Simulation summary

indium hafnium nitride InHf3N2 in P63/mmc; PBEsol; ρ 12.77 g cm⁻³; energy relative to the most stable decomposition products 28 meV atom⁻¹; total density of states (TDOS) at EF 0.45 per eV per atom
Zr2Hg3In3 intermetallic in Pmmm; r2SCAN+rVV10; ρ 11.06 g cm⁻³; energy relative to the most stable decomposition products -10 meV atom⁻¹; E_coh 3.09 eV atom⁻¹; total density of states (TDOS) at EF 0.28 per eV per atom
dysprosium copper germanide DyCu2Ge2 in I4/mmm; r2SCAN; ρ 8.72 g cm⁻³; energy relative to the most stable decomposition products -42 meV atom⁻¹; total density of states (TDOS) at EF 0.22 per eV per atom
La7YNb24O72 in P1; r2SCAN; ρ 5.08 g cm⁻³; energy relative to the most stable decomposition products 27 meV atom⁻¹; E_coh 6.87 eV atom⁻¹
Zr4BN3 in Cmcm; r2SCAN+rVV10; ρ 7.01 g cm⁻³; energy relative to the most stable decomposition products 38 meV atom⁻¹; E_coh 7.29 eV atom⁻¹; total density of states (TDOS) at EF 0.33 per eV per atom
beta-LuBO3; r2SCAN; ρ 6.84 g cm⁻³; energy relative to the most stable decomposition products 8 meV atom⁻¹; E_coh 7.09 eV atom⁻¹ [experimental value: LuBO3 (phase not stated): density 6.9 g/cm³]
ScNbNi2Sn2 intermetallic in R3m; r2SCAN+rVV10; ρ 7.55 g cm⁻³; energy relative to the most stable decomposition products -105 meV atom⁻¹; E_coh 5.22 eV atom⁻¹
YCoAl2 intermetallic in Cmcm; r2SCAN+rVV10; ρ 4.79 g cm⁻³; energy relative to the most stable decomposition products 22 meV atom⁻¹; E_coh 4.69 eV atom⁻¹; total density of states (TDOS) at EF 0.74 per eV per atom
Sr3Ga2O6 in R-3; r2SCAN; ρ 4.64 g cm⁻³; energy relative to the most stable decomposition products 45 meV atom⁻¹; E_coh 5.18 eV atom⁻¹
magnesium beryllium selenide MgBeSe2 in I-42d; r2SCAN+rVV10; ρ 3.76 g cm⁻³; energy relative to the most stable decomposition products 53 meV atom⁻¹; E_coh 3.93 eV atom⁻¹
silver beryllium tin sulfide Ag2BeSnS4 in I-42m; r2SCAN+rVV10; ρ 4.69 g cm⁻³; energy relative to the most stable decomposition products 51 meV atom⁻¹; E_coh 3.74 eV atom⁻¹
yttrium nickel indium germanide Y2NiInGe5 in Amm2; r2SCAN; ρ 6.56 g cm⁻³; energy relative to the most stable decomposition products 69 meV atom⁻¹; E_coh 4.35 eV atom⁻¹; total density of states (TDOS) at EF 0.39 per eV per atom
potassium titanium oxide K2Ti2O5 in C2/m; r2SCAN+rVV10; ρ 3.05 g cm⁻³; energy relative to the most stable decomposition products 12 meV atom⁻¹; E_coh 5.83 eV atom⁻¹
TaNb intermetallic in Cmmm; r2SCAN; ρ 12.60 g cm⁻³; energy relative to the most stable decomposition products 9 meV atom⁻¹; E_coh 7.19 eV atom⁻¹; total density of states (TDOS) at EF 1.34 per eV per atom
tantalum nitride Ta5N6 in P63/mcm; PBEsol; ρ 13.73 g cm⁻³; energy relative to the most stable decomposition products -18 meV atom⁻¹; total density of states (TDOS) at EF 0.36 per eV per atom
NaSr2 intermetallic in I4/mmm; r2SCAN; ρ 2.19 g cm⁻³; energy relative to the most stable decomposition products 18 meV atom⁻¹; total density of states (TDOS) at EF 0.75 per eV per atom